Relaxed structures from a DFT study of interstitial V at the 90° Shockley partial in Si (Fd-3m)

They can include metastable forms and reference structures, such as a clean host or a free molecule. Learned potentials proposed many of the starting structures, and made any amorphous part.

The defect in the dipole's cell (Si576V, charge +2, net moment 3 μB), relaxed in r2SCAN:
577
Lattice="18.8433 -18.9121 -0.0004 21.0148 18.9121 -0.0003 0 0 15.3992" pbc="T T T"
Si 16.456 -12.985 0.05
Si 23.082 -12.99 0.045
Si 18.671 -12.2 0.041
Si 25.256 -12.158 0.036
Si 11.93 -9.844 0.034
Si 14.169 -9.045 0.001
Si 9.706 -5.786 0.048
Si 30.719 5.805 0.046
Si 26.257 9.06 -0.001
Si 28.495 9.86 0.033
Si 15.181 12.156 0.011
Si 21.758 12.211 0.039
Si 17.354 12.996 0.044
Si 23.973 13 0.049
Si 21.007 -16.149 0.105
Si 16.559 -15.344 0.094
Si 7.476 -6.653 0.053
Si 9.695 -3.37 0.069
Si 31.81 -2.848 0.097
Si 5.069 -2.747 0.111
Si 35.361 2.768 0.107
Si 8.645 2.895 0.128
Si 30.728 3.389 0.065
Si 4.341 3.569 0.103
Si 32.95 6.669 0.052
Si 17.262 15.348 0.079
Si 23.873 15.359 0.094
Si 19.434 16.167 0.1
Si 37.953 -0.389 0.195
Si 2.483 0.406 0.197
Si 4.739 -0.392 0.264
Si 35.698 0.413 0.255
Si 31.336 -0.584 0.526
Si 9.089 0.617 0.534
Si 29.072 -0.592 1.416
Si 11.359 0.626 1.423
Si 15.743 -0.395 1.687
Si 22.41 -0.382 1.748
Si 18.005 0.396 1.749
Si 24.67 0.413 1.684
Si 26.35 -5.931 1.843
Si 26.413 -3.599 1.796
Si 13.148 -3.472 1.823
Si 19.896 -3.54 1.824
Si 28.617 -2.863 1.798
Si 15.448 -2.74 1.816
Si 22.131 -2.731 1.813
Si 18.286 2.744 1.811
Si 24.971 2.757 1.814
Si 11.776 2.908 1.782
Si 27.27 3.49 1.819
Si 13.991 3.591 1.8
Si 20.521 3.551 1.822
Si 14.057 5.93 1.841
Si 15.293 -9.836 1.93
Si 21.941 -9.846 1.917
Si 28.494 -9.812 1.864
Si 17.525 -9.053 1.918
Si 24.137 -9.041 1.906
Si 30.753 -6.913 1.873
Si 17.557 -6.69 1.874
Si 24.145 -6.699 1.865
Si 13.085 -5.853 1.879
Si 19.789 -5.899 1.865
V 30.73 -4.49 1.898
Si 20.633 5.91 1.863
Si 27.338 5.87 1.877
Si 16.262 6.698 1.862
Si 22.864 6.702 1.872
Si 9.682 6.782 1.859
Si 16.291 9.042 1.904
Si 22.901 9.065 1.916
Si 11.905 9.701 1.866
Si 18.485 9.85 1.915
Si 25.132 9.849 1.929
Si 17.696 -16.139 2.027
Si 19.894 -15.347 2.022
Si 13.091 -13.011 1.983
Si 19.784 -12.992 1.972
Si 15.319 -12.206 1.969
Si 21.982 -12.199 1.964
Si 10.815 -9.022 1.96
Si 10.827 -6.618 1.961
Si 32.957 -6.005 1.958
Si 6.32 -5.885 1.983
Si 32.982 -3.608 2.033
Si 6.245 -3.513 2.023
Si 35.088 -2.716 2.038
Si 8.466 -2.649 2.03
Si 31.959 2.672 2.026
Si 5.436 2.767 2.039
Si 34.184 3.529 2.02
Si 7.566 3.656 2.041
Si 7.501 5.987 1.968
Si 29.596 6.633 1.959
Si 29.61 9.038 1.959
Si 18.451 12.203 1.962
Si 25.109 12.22 1.968
Si 20.647 13.004 1.971
Si 20.54 15.358 2.02
Si 22.736 16.154 2.027
Si 1.414 -0.398 2.116
Si 39.021 0.414 2.114
Si 34.631 -0.382 2.212
Si 5.805 0.421 2.213
Si 8.085 -0.312 2.393
Si 32.344 0.332 2.387
Si 12.373 -0.305 3.417
Si 28.032 0.327 3.415
Si 25.743 -0.389 3.585
Si 14.667 0.404 3.588
Si 16.55 -3.538 3.748
Si 23.197 -3.53 3.739
Si 18.811 -2.749 3.745
Si 25.42 -2.732 3.715
Si 12.024 -2.646 3.74
Si 19.081 -0.398 3.68
Si 21.335 0.412 3.68
Si 14.998 2.748 3.717
Si 28.396 2.667 3.736
Si 21.608 2.762 3.743
Si 17.22 3.538 3.74
Si 23.868 3.552 3.746
Si 10.772 3.753 3.734
Si 18.635 -9.841 3.848
Si 25.216 -9.828 3.837
Si 27.416 -9.059 3.798
Si 20.85 -9.048 3.837
Si 14.197 -6.665 3.808
Si 20.878 -6.69 3.795
Si 27.402 -6.738 3.768
Si 29.626 -6.078 3.797
Si 16.451 -5.9 3.794
Si 23.092 -5.885 3.787
Si 17.327 5.894 3.783
Si 23.971 5.914 3.792
Si 10.778 6.058 3.775
Si 13 6.722 3.774
Si 19.541 6.698 3.793
Si 26.225 6.68 3.806
Si 13.017 9.042 3.816
Si 19.576 9.056 3.836
Si 26.256 9.06 3.849
Si 15.207 9.831 3.831
Si 21.79 9.851 3.846
Si 16.559 -15.345 3.945
Si 16.455 -12.985 3.9
Si 23.079 -12.993 3.895
Si 18.671 -12.2 3.891
Si 25.253 -12.162 3.887
Si 11.929 -9.845 3.884
Si 14.168 -9.046 3.851
Si 7.476 -6.653 3.903
Si 9.706 -5.786 3.898
Si 29.556 -3.715 3.852
Si 9.695 -3.37 3.919
Si 30.726 3.386 3.915
Si 30.718 5.803 3.896
Si 32.949 6.668 3.902
Si 28.495 9.86 3.883
Si 15.18 12.168 3.903
Si 21.758 12.211 3.891
Si 17.355 12.998 3.893
Si 23.972 13 3.899
Si 23.872 15.359 3.945
Si 21.006 -16.151 3.955
Si 31.772 -2.891 3.969
Si 5.068 -2.747 3.961
Si 37.953 -0.388 4.047
Si 2.482 0.405 4.048
Si 35.361 2.766 3.96
Si 8.646 2.895 3.979
Si 4.34 3.567 3.953
Si 17.265 15.348 3.975
Si 19.437 16.168 3.957
Si 4.739 -0.392 4.114
Si 35.697 0.411 4.119
Si 31.317 -0.607 4.363
Si 9.089 0.617 4.384
Si 29.055 -0.591 5.271
Si 11.359 0.626 5.272
Si 15.743 -0.395 5.538
Si 24.671 0.411 5.538
Si 22.411 -0.383 5.598
Si 18.005 0.396 5.599
Si 11.775 2.908 5.633
Si 28.515 -9.805 5.719
Si 30.752 -6.792 5.725
Si 17.556 -6.691 5.725
Si 24.156 -6.697 5.714
Si 13.085 -5.852 5.729
Si 19.789 -5.899 5.716
Si 26.364 -5.93 5.699
Si 26.4 -3.592 5.656
Si 13.148 -3.472 5.673
Si 19.898 -3.54 5.672
Si 28.597 -2.85 5.737
Si 15.448 -2.74 5.667
Si 22.134 -2.732 5.662
Si 18.286 2.745 5.661
Si 24.971 2.756 5.664
Si 27.271 3.488 5.671
Si 13.991 3.59 5.651
Si 20.521 3.551 5.672
Si 14.057 5.928 5.696
Si 20.632 5.91 5.713
Si 27.339 5.868 5.726
Si 16.26 6.701 5.711
Si 22.864 6.702 5.723
Si 9.683 6.791 5.711
Si 11.896 9.802 5.719
Si 13.089 -13.015 5.833
Si 19.784 -12.992 5.822
Si 15.317 -12.208 5.819
Si 21.982 -12.199 5.814
Si 15.292 -9.837 5.78
Si 21.941 -9.846 5.767
Si 17.524 -9.054 5.767
Si 10.815 -9.022 5.81
Si 24.137 -9.041 5.758
Si 10.827 -6.618 5.811
Si 32.926 -5.987 5.827
Si 6.32 -5.885 5.833
Si 7.504 5.988 5.819
Si 29.596 6.632 5.809
Si 16.287 9.046 5.757
Si 29.611 9.037 5.809
Si 22.901 9.065 5.766
Si 25.131 9.849 5.779
Si 18.483 9.851 5.766
Si 18.448 12.205 5.816
Si 25.108 12.22 5.818
Si 20.644 13.004 5.821
Si 17.695 -16.139 5.878
Si 19.893 -15.347 5.872
Si 32.858 -3.663 5.884
Si 6.245 -3.513 5.873
Si 34.984 -2.753 5.886
Si 8.466 -2.649 5.88
Si 31.956 2.655 5.871
Si 5.436 2.767 5.889
Si 34.179 3.524 5.87
Si 7.565 3.657 5.891
Si 20.541 15.359 5.876
Si 22.737 16.154 5.879
Si 1.413 -0.398 5.966
Si 39.02 0.414 5.967
Si 34.621 -0.408 6.06
Si 5.805 0.421 6.063
Si 8.085 -0.312 6.244
Si 32.337 0.311 6.229
Si 12.373 -0.305 7.268
Si 28.038 0.328 7.275
Si 25.746 -0.392 7.438
Si 14.667 0.405 7.438
Si 19.081 -0.398 7.53
Si 21.336 0.411 7.53
Si 27.415 -9.057 7.644
Si 20.881 -6.691 7.645
Si 27.419 -6.738 7.626
Si 29.635 -6.06 7.63
Si 16.452 -5.9 7.645
Si 23.095 -5.886 7.636
Si 29.662 -3.758 7.623
Si 16.551 -3.538 7.597
Si 23.191 -3.53 7.593
Si 18.813 -2.749 7.594
Si 25.409 -2.733 7.576
Si 12.024 -2.646 7.59
Si 14.998 2.748 7.568
Si 28.398 2.667 7.588
Si 21.608 2.762 7.593
Si 17.219 3.539 7.589
Si 23.869 3.551 7.596
Si 10.772 3.754 7.583
Si 17.326 5.896 7.632
Si 23.971 5.914 7.642
Si 10.778 6.059 7.623
Si 12.996 6.737 7.62
Si 19.54 6.699 7.643
Si 13.004 9.058 7.645
Si 16.455 -12.986 7.75
Si 23.079 -12.994 7.745
Si 18.67 -12.2 7.741
Si 25.252 -12.163 7.737
Si 11.93 -9.846 7.733
Si 18.635 -9.841 7.698
Si 25.219 -9.83 7.687
Si 14.169 -9.046 7.7
Si 20.85 -9.049 7.687
Si 14.197 -6.665 7.658
Si 9.706 -5.786 7.748
Si 30.72 5.8 7.744
Si 26.225 6.679 7.656
Si 19.575 9.057 7.687
Si 26.257 9.06 7.699
Si 15.2 9.829 7.685
Si 21.789 9.852 7.696
Si 28.495 9.859 7.733
Si 15.18 12.161 7.743
Si 21.757 12.211 7.74
Si 17.348 13.002 7.745
Si 23.971 13 7.749
Si 21.006 -16.151 7.805
Si 16.556 -15.345 7.794
Si 7.476 -6.654 7.753
Si 9.695 -3.371 7.769
Si 31.78 -2.879 7.822
Si 5.068 -2.748 7.811
Si 35.359 2.762 7.808
Si 8.646 2.895 7.829
Si 30.73 3.382 7.763
Si 4.339 3.567 7.803
Si 32.95 6.667 7.752
Si 17.242 15.353 7.801
Si 23.872 15.359 7.796
Si 19.418 16.165 7.801
Si 37.945 -0.39 7.895
Si 2.482 0.404 7.898
Si 4.739 -0.392 7.964
Si 35.689 0.407 7.961
Si 31.333 -0.604 8.226
Si 9.089 0.617 8.234
Si 29.065 -0.611 9.121
Si 11.359 0.627 9.122
Si 15.744 -0.396 9.387
Si 22.411 -0.383 9.449
Si 18.006 0.396 9.448
Si 24.672 0.411 9.388
Si 26.364 -5.926 9.543
Si 26.426 -3.589 9.501
Si 13.149 -3.472 9.522
Si 19.896 -3.54 9.525
Si 28.635 -2.888 9.496
Si 15.449 -2.741 9.516
Si 22.131 -2.731 9.515
Si 18.286 2.745 9.51
Si 24.972 2.755 9.514
Si 11.775 2.909 9.482
Si 27.271 3.489 9.52
Si 13.989 3.596 9.5
Si 20.521 3.551 9.522
Si 14.053 5.936 9.542
Si 15.293 -9.835 9.63
Si 21.942 -9.845 9.617
Si 28.518 -9.804 9.564
Si 17.525 -9.053 9.617
Si 24.138 -9.04 9.606
Si 30.742 -6.794 9.564
Si 17.559 -6.69 9.574
Si 24.159 -6.697 9.565
Si 13.085 -5.853 9.578
Si 19.792 -5.899 9.566
Si 20.632 5.91 9.562
Si 27.339 5.869 9.576
Si 16.26 6.7 9.562
Si 22.864 6.702 9.572
Si 9.683 6.793 9.559
Si 16.286 9.043 9.604
Si 22.901 9.065 9.615
Si 11.901 9.803 9.566
Si 25.132 9.849 9.628
Si 18.48 9.853 9.615
Si 17.694 -16.139 9.727
Si 19.892 -15.348 9.721
Si 13.092 -13.011 9.682
Si 19.784 -12.992 9.672
Si 15.319 -12.206 9.669
Si 21.982 -12.199 9.664
Si 10.815 -9.023 9.659
Si 10.827 -6.618 9.661
Si 32.918 -5.982 9.663
Si 6.32 -5.885 9.683
Si 32.867 -3.651 9.73
Si 6.246 -3.513 9.722
Si 34.992 -2.753 9.736
Si 8.466 -2.649 9.73
Si 31.96 2.666 9.725
Si 5.436 2.767 9.739
Si 34.182 3.529 9.719
Si 7.565 3.657 9.741
Si 7.504 5.988 9.668
Si 29.597 6.631 9.658
Si 29.611 9.036 9.658
Si 18.448 12.207 9.662
Si 25.108 12.219 9.668
Si 20.643 13.005 9.671
Si 20.532 15.36 9.719
Si 22.73 16.154 9.727
Si 1.41 -0.399 9.815
Si 39.017 0.413 9.813
Si 34.623 -0.408 9.909
Si 5.805 0.421 9.912
Si 8.085 -0.312 10.093
Si 32.345 0.33 10.08
Si 12.373 -0.305 11.117
Si 28.043 0.327 11.11
Si 25.751 -0.39 11.286
Si 14.667 0.405 11.286
Si 29.661 -3.753 11.426
Si 16.55 -3.537 11.448
Si 23.197 -3.53 11.442
Si 18.811 -2.748 11.445
Si 25.417 -2.733 11.412
Si 12.025 -2.646 11.439
Si 19.081 -0.397 11.38
Si 21.336 0.412 11.38
Si 14.998 2.748 11.414
Si 28.399 2.666 11.436
Si 21.608 2.762 11.443
Si 17.22 3.538 11.439
Si 23.869 3.552 11.445
Si 10.772 3.755 11.433
Si 18.636 -9.84 11.547
Si 25.22 -9.828 11.535
Si 27.417 -9.055 11.488
Si 20.851 -9.048 11.537
Si 14.197 -6.665 11.508
Si 20.883 -6.69 11.496
Si 27.422 -6.735 11.47
Si 29.638 -6.055 11.474
Si 16.452 -5.9 11.494
Si 23.098 -5.885 11.485
Si 17.327 5.894 11.48
Si 23.972 5.914 11.492
Si 10.778 6.06 11.471
Si 12.996 6.739 11.472
Si 19.54 6.699 11.492
Si 26.225 6.679 11.506
Si 13.003 9.061 11.491
Si 19.575 9.057 11.533
Si 26.257 9.06 11.549
Si 15.201 9.829 11.532
Si 21.789 9.852 11.545
Si 16.557 -15.344 11.644
Si 16.456 -12.985 11.599
Si 23.08 -12.993 11.595
Si 18.671 -12.2 11.591
Si 25.253 -12.162 11.586
Si 11.93 -9.845 11.583
Si 14.169 -9.045 11.55
Si 7.476 -6.654 11.602
Si 9.706 -5.786 11.597
Si 9.696 -3.37 11.618
Si 30.729 3.386 11.614
Si 30.72 5.802 11.596
Si 32.95 6.669 11.601
Si 28.496 9.859 11.582
Si 15.181 12.162 11.572
Si 21.757 12.211 11.589
Si 17.349 13.003 11.592
Si 23.972 13 11.599
Si 17.245 15.354 11.649
Si 23.871 15.359 11.643
Si 21.006 -16.151 11.654
Si 31.778 -2.876 11.662
Si 5.068 -2.747 11.659
Si 37.948 -0.39 11.745
Si 2.481 0.404 11.746
Si 35.36 2.764 11.657
Si 8.646 2.896 11.678
Si 4.339 3.567 11.653
Si 19.42 16.165 11.654
Si 4.738 -0.392 11.813
Si 35.693 0.409 11.807
Si 31.34 -0.599 12.071
Si 9.089 0.618 12.083
Si 29.073 -0.586 12.966
Si 11.359 0.626 12.972
Si 15.743 -0.395 13.236
Si 24.674 0.411 13.235
Si 28.611 -2.864 13.281
Si 22.413 -0.383 13.298
Si 18.005 0.396 13.298
Si 11.776 2.907 13.331
Si 13.991 3.59 13.348
Si 28.516 -9.802 13.409
Si 30.752 -6.782 13.407
Si 17.557 -6.69 13.424
Si 24.16 -6.697 13.416
Si 13.085 -5.852 13.428
Si 19.789 -5.898 13.414
Si 26.368 -5.928 13.389
Si 26.409 -3.592 13.352
Si 13.148 -3.472 13.372
Si 19.898 -3.54 13.374
Si 15.448 -2.74 13.366
Si 22.133 -2.731 13.362
Si 18.286 2.745 13.36
Si 24.972 2.756 13.364
Si 27.272 3.489 13.368
Si 20.521 3.552 13.371
Si 14.057 5.928 13.385
Si 20.632 5.91 13.412
Si 27.339 5.869 13.426
Si 16.261 6.698 13.411
Si 22.864 6.703 13.422
Si 9.683 6.793 13.407
Si 16.289 9.042 13.448
Si 11.896 9.81 13.413
Si 13.092 -13.011 13.532
Si 19.785 -12.992 13.522
Si 15.319 -12.206 13.518
Si 21.983 -12.198 13.513
Si 15.293 -9.835 13.479
Si 21.942 -9.845 13.467
Si 17.525 -9.053 13.467
Si 10.815 -9.022 13.509
Si 24.139 -9.04 13.455
Si 10.827 -6.618 13.51
Si 32.929 -5.989 13.5
Si 6.32 -5.885 13.533
Si 7.504 5.99 13.516
Si 29.597 6.633 13.508
Si 29.611 9.038 13.508
Si 22.901 9.065 13.465
Si 25.132 9.85 13.478
Si 18.483 9.851 13.464
Si 18.448 12.204 13.508
Si 25.109 12.22 13.517
Si 20.644 13.004 13.521
Si 17.696 -16.138 13.576
Si 19.893 -15.347 13.571
Si 32.865 -3.663 13.562
Si 6.245 -3.513 13.571
Si 34.988 -2.75 13.582
Si 8.466 -2.649 13.579
Si 31.959 2.669 13.577
Si 5.437 2.768 13.588
Si 34.183 3.529 13.568
Si 7.566 3.658 13.59
Si 20.541 15.359 13.565
Si 22.737 16.155 13.576
Si 1.413 -0.398 13.665
Si 39.02 0.414 13.661
Si 34.628 -0.404 13.758
Si 5.805 0.422 13.762
Si 8.085 -0.312 13.942
Si 32.351 0.331 13.926
Si 12.373 -0.305 14.967
Si 28.043 0.329 14.961
Si 25.75 -0.388 15.137
Si 14.667 0.405 15.137
Si 29.627 -3.697 15.224
Si 19.081 -0.398 15.229
Si 21.335 0.412 15.228
Si 27.422 -9.049 15.334
Si 20.878 -6.69 15.344
Si 27.415 -6.724 15.33
Si 29.641 -6.052 15.322
Si 16.452 -5.9 15.344
Si 23.092 -5.885 15.332
Si 16.55 -3.537 15.297
Si 23.194 -3.529 15.293
Si 18.811 -2.748 15.294
Si 25.415 -2.729 15.265
Si 12.024 -2.646 15.289
Si 14.999 2.748 15.265
Si 28.398 2.669 15.287
Si 21.608 2.763 15.292
Si 17.22 3.538 15.289
Si 23.868 3.553 15.294
Si 10.772 3.752 15.282
Si 17.327 5.894 15.331
Si 23.971 5.915 15.341
Si 10.777 6.057 15.319
Si 12.999 6.723 15.317
Si 19.541 6.698 15.342
Si 13.016 9.044 15.317
Si 18.635 -9.84 15.397
Si 25.222 -9.822 15.385
Si 20.85 -9.048 15.386
Si 14.197 -6.665 15.358
Si 26.225 6.68 15.355
Si 19.577 9.056 15.383
Si 15.209 9.822 15.382
Si 21.79 9.852 15.395
